Calculated properties

## ilmenite-type TiSnO3
r2SCAN+rVV10 for the defects, against the other code's G0W0 band edges results
p-type doping limit above G0W0's valence-band top: 0.73 eV
n-type doping limit below G0W0's conduction-band bottom: 0.35 eV